First-principles data

We ran HSE06 on Mg₂SrSi₂O₇ (#44) and found that its calculated smallest direct gap is 6.184 eV.